Simulation summary

bare Si0.5Ge0.5(100) slab with surface dimers buckled in a p(2 × 2) pattern, F atom (bonded to Si of the surface; F-surface Si 1.61 Å) of reacted XeF2 (split into Xe (with no bond to the surface) and 2 × F (on Si)), coverage = 0.82/nm2
functional: PBEsol ΔSCF on r2SCAN+rVV10 geometries
remark: not checked against measurements; one random arrangement of the alloy; other products may be lower
ΔBE(F 1s) vs. F bonded to Xe in XeF2(g): -1.16 eV

amorphous In-Zn-O with In:Zn = 1:1, O atom (bonded to 3 In and 1 Zn at 2.10 to 2.34 Å), pristine structure from quench run 7
functional: r2SCAN with semicore states
remark: such values missed their lab check; a learned potential made the glass
C_Q(¹⁷O): -3.28 MHz

baddeleyite-type HfO2, (Si_{Hf} + Si_{Hf}) complex, charge -1, spin 1/2, about C1 symmetry, nucleus: O with 3 Hf at 2.09 to 2.15 Å, 2.75 Å from the atom with the most spin
functional: HSE06
remark: this charge is never the stable one
spin-up minus spin-down p occupation in the atom's PAW sphere: 0.032 electrons

reaction HBr* → Br* + H* on Al-terminated γ-TiAl(110) precovered with 7.3 Br per nm², cell cross-section 1.37 nm^2
functional: rev-vdW-DF2
remark: the layer has a lower arrangement that the search missed; the surface itself rearranges; the layer rearranges into a lower form than its reference; may include a further rebuilding of the surface; a lower path, on which other bonds change too, may exist
breaking Br-H bond distance at the TS: 1.67 angstrom
imaginary frequency of the transition state (magnitude, rigid slab): 543 1/cm
net charge on the adsorbate at the saddle point (Bader partitioning): -0.44 e
E_ZPE(TS) − E_ZPE(IS): -0.10 eV

amorphous InGaZnO_x (In/Ga/Zn molar ratio 1/2/1), In atom (bonded to 5 O; 2.58 Å from the defect) at an O vacancy holding one H (charge +1; as H on metal; the missing O was bonded to 1 In and 2 Ga; nearest metals Ga at 1.7 Å, In at 2.7 Å, Ga at 2.9 Å, Ga at 3.0 Å and Zn at 3.1 Å)
functional: LAK on r2SCAN geometries
remark: such values missed their lab check, which had only other elements; a learned potential made the glass
indium-115 quadrupolar coupling C_Q: 311 MHz

ordered Ga0.125Al0.875N in Cm, Mn_{Al}, ordered alloy, Wyckoff position 4b, coordinated by 4 N at an average distance of 1.89 Å
functional: HSE06
shortest Mn–N separation, defect charge -1: 2.05 angstrom
magnitude of the Mn displacement from its lattice site for defect charge -1: 0.01 angstrom

pristine (010) facet of Pnma NiSi (smallest lattice constant b), C atom (bonded to 2 H, N and C; one of 2 alike) of intact adsorbed SiH3(NEt2), coverage = 0.89/nm2
functional: RPBE ΔSCF on r2SCAN+rVV10 geometries
remark: its lab check passed, but had no case like this; the thin slab distorts; the surface is metastable, as it has a lower form
EB(C 1s) (EF = 0, calibrated to one experimental line): 285.92 eV

Al(100) slab, initially bare, with I surface coverage of 9.4 atoms per square nanometre, reaction HI(g) → I(surface) + 1/2 H2(g), 1.27 nm^2 surface supercell
functional: r2SCAN+rVV10
remark: this method missed its lab check; a rebuilt layer, which a real surface needn't reach
mean differential reaction energy over the range from zero to this coverage: -1.40 eV

α-AlF3(01-12), five-coordinated site, ligand transfer F* + SiBr4 → Br* + SiFBr3, which hands Br to a top Al atom (originally bonded to 5 F), 1.92 nm^2 surface supercell
functional: r2SCAN+rVV10
difference in zero-point energy between the transition state and the adsorbed state (TS minus adsorbed): 0.00 eV
zero-point energy correction to the transition-state energy, relative to the separated reactants: 0.02 eV
ZPVE correction to the adsorption energy before reaction: 0.02 eV

amorphous SiO2 with a surface OH density of 4.1 nm⁻², reaction O-H* + O-Mg(OH)* → (O)2Mg* + H2O (condensation; following O-H* + MgCp2 → O-Mg(C5H5)* + CpH and then O-Mg(C5H5)* + H2O → O-Mg(OH)* + CpH; the grafted Mg is bonded to one O and two OH of the surface), slab area 1.45 nm² per cell
functional: RPBE//r2SCAN+rVV10
remark: not checked against measurements; one patch of a glass that a learned potential made; the starting surface has a lower form
reaction energy to the separated products: 0.59 eV
E_adsorbed products − E_reactants, before desorption: -0.09 eV
ΔE_des (gaseous product): 0.68 eV

amorphous In-Zn-O with In:Zn = 1:5, O atom (bonded to 2 In and 2 Zn; 3.79 Å from the defect) at an O vacancy holding one H (charge +1; as H on metal; the missing O was bonded to 1 In and 3 Zn; nearest metals Zn at 2.0 Å, Zn at 2.2 Å, In at 2.6 Å, Zn at 2.7 Å and Zn at 3.2 Å)
functional: LAK on r2SCAN geometries
remark: such values missed their lab check; a learned potential made the glass
C_Q(¹⁷O): -1.77 MHz

HfO4Si in I41/amd, (Y_{Hf} + Y_{Hf}) complex, charge 0, spin 1, about C2h symmetry, nucleus: O with 1 Si at 1.60 Å and 2 Hf at 2.13 to 2.29 Å, 2.67 Å from the atom with the most spin, mean of 4 alike
functional: DD-PBE0 on HSE06 geometries
remark: the sign means little, as η is near 1
CQ(¹⁷O): 2.58 MHz

HfO2 + 6.25 at.% La (cation basis), orthorhombic Pbca, antipolar, with 1.56% of O sites empty to balance the dopant charge, in-plane lattice fixed to the polar phase's (111) plane at -1% biaxial strain, most stable orientation of this phase, one Hf30La2O63 special quasirandom structure
functional: r2SCAN+rVV10
remark: not checked against measurements
shortest cell edge in the pseudocubic setting: 5.001 angstrom
median of the three pseudocubic lattice parameters: 5.068 angstrom
longest pseudocubic lattice constant: 5.235 angstrom

4H-SiC in P63mc, Be on Si's site next to vanadium (V, which isn't a vacancy) on Si's site, in its lowest form at each charge
functional: DD-r2SCAN
remark: not checked against measurements
charge-state transition level (-1/-2) referenced to the VBM: 2.12 eV
d(ET − EV)/dp, -1/-2 level: 13 meV/GPa
pressure coefficient of the (-1/-2) transition level relative to the conduction band, as depth below the CBM: -10 meV/GPa

w-AlN, (Zr_{Al} + Zn_{Al}) complex, charge -1, spin 1/2, about Cs symmetry, nucleus: Zn with 4 N at 1.99 to 2.06 Å, part of the defect, 2.87 Å from the atom with the most spin
functional: PBEsol on HSE06 geometries
remark: the isotropic part lacks core polarization
⁶⁷Zn isotropic hyperfine interaction A_iso: -1.50 MHz
axial component (A∥ − A_iso)/2 of the ⁶⁷Zn hyperfine tensor: -1.00 MHz

AlCl surface species on a NiAl(100) slab with aluminum termination
functional: detailed balance with unit sticking on r2SCAN+rVV10//rev-vdW-DF2
remark: the same calculation in rev-vdW-DF2 missed its lab check on binding energies
lg(k_des/s⁻¹) at T = 200 °C: -16.1
lg(k_des/s⁻¹) at T = 300 °C: -10.5
lg(k_des/s⁻¹) at T = 400 °C: -6.7

C in Fd-3m, S on C's site next to a vacancy of C, charge -2, atom: C with 3 C at 1.51 to 1.52 Å and 1 S at 2.00 Å, 2.0 Å from the defect
functional: PBEsol ΔSCF on r2SCAN geometries
remark: such values missed their lab check; one k-point can split like atoms by about 0.3 eV
change in carbon 1s binding energy from its perfect-crystal value: -3.33 eV

ordered Hf0.5Zr0.5O2 in Pc, (Si_{Hf} + N_{O}) complex, polar orthorhombic phase, Hf and Zr in alternate (001) planes, charge +2, spin 1/2, on the O site with 2 Hf and 2 Zr at a mean 2.19 Å, about C1 symmetry, nucleus: O with 1 Si at 1.64 Å, 1 Hf at 2.16 Å and 1 Zr at 2.41 Å, 2.54 Å from the atom with the most spin
functional: HSE06
¹⁷O A_iso: -4.79 MHz
anisotropic part b of the ¹⁷O hyperfine interaction (A∥ = a_iso + 2b): -3.02 MHz
CQ(¹⁷O): -3.92 MHz
EFG asymmetry parameter η: 0.56
site spin magnetisation (Voronoi-cell integration): 0.016 electrons
atomic s spin population ρs (PAW sphere): 0.001 electrons

amorphous Ga-Zn-O with Ga:Zn = 2:1, Ga atom (bonded to 4 O at 1.81 to 1.85 Å), pristine structure from quench run 3
functional: r2SCAN with semicore states
remark: such values missed their lab check; a learned potential made the glass; the sign means little, as η is near 1
C_Q(⁷¹Ga): 6.4 MHz

non-crystalline WO3, reaction W-O + H2O → W-OH + H-O of one molecule with one W-O bond, a single typical 1.94 Å bond between the attacked W (bound to 6 O) and the leaving O (bound to 2 W, bond angle 121°)
functional: PBE0-D3(BJ) on r2SCAN+rVV10 geometries
remark: barely checked against measurements; a learned potential made the glass; its cells are open ones, with large voids; probably about 0.2 eV too low, to judge by coupled cluster on molecules; the search is unsure in glasses with a metal; the highest of 2 saddles; a higher saddle may lie on the way
ΔE‡ (relative to the separated gas molecule and glass): 0.46 eV

aqueous conversion of [AsO(C6H4O2)]⁻ (trigonal pyramidal, singlet, ligand bound by 2 phenolic O) to [As(C6H4O2)(OH)2]⁻ (seesaw, singlet, ligand bound by 2 phenolic O), balanced by liquid water; ligand, in any protonation state: catecholate
functional: PBE0-D3(BJ)/SMD//B3LYP-D4 with no outer waters
remark: not checked against measurements
standard free energy change ΔG° at 25 °C: 14.3 kJ/mol

wet-etch step in which HF and H3O⁺ in water jointly break the Ga-O bond of the Ga2O3 cluster model GaF2(H2O)-OGa(OH)2(H2O), with 3 extra explicit solvent waters and 1 molar etchant (already assembled), an alternative to the lowest-lying pathway found, new ligand first attaches to the metal center
functional: ωB97M-V/C-PCM//B3LYP-D4
remark: this method missed its lab check; the metal has fewer neighbors than in many solids, so may react far more easily than its film; the metal may hold too few waters; ωB97M-V's barriers on metals are below measured ones; forms with a further bridge, which can be much lower, were left out
activation free energy at 25 °C (largest rise from the reactants or any earlier minimum): 50.7 kJ/mol

amorphous In-Ga-O with In:Ga = 2:1, Ga atom (bonded to 5 O; to 6 O without the defect; 2.09 Å from the defect) at an O vacancy (charge 0; the missing O was bonded to 1 In and 2 Ga; nearest metals Ga at 1.5 Å, In at 2.1 Å, Ga at 2.1 Å, In at 3.0 Å and In at 3.5 Å)
functional: HSE06 on r2SCAN geometries
remark: such values missed their lab check; a learned potential made the glass
C_Q(⁷¹Ga): -18.7 MHz

fourth transition state in the aqueous cleavage of the Si-Si bond of SiH2(NH2)-SiH3 (a cluster model of silicon-rich nitride) by HF2⁻, 3 further explicit waters, etchant at 1 mol/L, associative path; at this point: H transfer
functional: ωB97M-V/SMD//B3LYP-D4
net atomic charge of the silicon centre from intrinsic atomic orbitals: 1.43 e
IAO charge q(Si) of the leaving atom: 0.03 e

amorphous In-Ga-Zn oxide (In:Ga:Zn = 2:1:2), In atom (bonded to 5 O; 3.41 Å from the defect) at an O vacancy (charge 0; the missing O was bonded to 2 Ga and 1 Zn; nearest metals Ga at 1.3 Å, Zn at 1.9 Å, Ga at 2.7 Å, Zn at 2.8 Å and In at 3.4 Å)
functional: LAK on r2SCAN geometries
remark: such values missed their lab check, which had only other elements; a learned potential made the glass; includes a lasting rearrangement of the glass
indium-115 quadrupolar coupling C_Q: 126 MHz

TiSi2(001) (Strukturbericht C54, clean surface), C atom (bonded to H, N and 2 C; one of 2 alike) of intact adsorbed SiH3(NiPr2), coverage = 0.64/nm2
functional: PBEsol ΔSCF on r2SCAN+rVV10 geometries
remark: not checked against measurements; the thin slab distorts; the surface is metastable, as it has a lower form; a bond of the surface opens; the hole is probably overscreened in this small cell; a charge-transfer final state, so the main line may lie higher
core-level C 1s binding-energy shift (relative to C bonded to H, N and 2 C in gaseous SiH3(NiPr2), after adding the adsorbate-free surface's work function): -1.41 eV

hydroxylated m-ZrO2(001) at a bridging OH coverage of 7.5 nm⁻², Al atom (in CH3AlCl; bonded to C and Cl, and to 3 O of the surface) of the adsorbed product of the step O-H* + AlMe2Cl → O-AlMeCl* + CH4, coverage = 0.93/nm2
functional: PBEsol ΔSCF on r2SCAN+rVV10 geometries
remark: not checked against measurements; the product may have lower forms
Al 2p3/2 core-electron binding energy shift (ΔCEBE) relative to Al attached to 2 C and Cl in an isolated (CH3)2AlCl molecule: -2.09 eV

bare Ta(110), ordered monolayer of the phosphonic acid C6H2F5O3P (R-PO(OH)2 → RPO3H* + ½ H2, R = pentafluorophenyl), 3.72 molecules per nm², 2 per cell
functional: rev-vdW-DF2
average number of bonds to the surface: 2.5 per molecule
mean O_ads–Ta_surf bond length: 2.26 angstrom

InAs in F-43m, under a constant hydrostatic tension of 2 GPa, in shear on (111) along [11-2], other stresses relaxed, stress and strain counted from the hydrostatic state
functional: RPBE
true shear stress at a shear strain of 21%: 2.87 GPa
true shear stress at a shear strain of 24.5%: 3.12 GPa
true shear stress at a shear strain of 28%: 3.33 GPa
true shear stress at a shear strain of 31.5%: 3.50 GPa
true shear stress at a shear strain of 35%: 3.63 GPa
true shear stress at a shear strain of 38.5%: 3.73 GPa

wurtzite ZnO co-doped with Li (16.7% of cation sites) and Ga (16.7% of cation sites), fully relaxed Zn32Li8Ga8O48 supercell, one special quasi-random structure
functional: PBEsol
remark: not checked against measurements
unit-cell edge length a: 3.210 angstrom
lattice parameter c: 5.148 angstrom

C diffusion toward the bulk at the Mo(111) surface, 1.9 C atoms/nm², from the lowest-energy site within 2.15 Å below the surface to the lowest-energy site at a depth of 2.15–4.3 Å
functional: r2SCAN+rVV10 + harmonic transition-state theory on rescaled rev-vdW-DF2 geometries and vibrations
remark: the same calculation in rev-vdW-DF2 missed its lab check
log₁₀ k (T = 200 °C, k in s⁻¹): -5.7
log₁₀ k (T = 300 °C, k in s⁻¹): -2.4
log₁₀ k (T = 400 °C, k in s⁻¹): -0.1

wurtzite AlN with Mg on 12.5% of the cation sites and Zr on 12.5% of the cation sites, with the dopants filling whole columns along c, stress-free, Al36Mg6Zr6N48 cell, uniform polarization reversal through the layered hexagonal structure
functional: LDA
remark: not checked against measurements
polarization switching barrier: 116.8 meV per formula unit
total energy change on polarization reversal with the dopant configuration frozen: 4.3 meV per formula unit
½ΔP on switching, c-axis component: 115.0 μC/cm²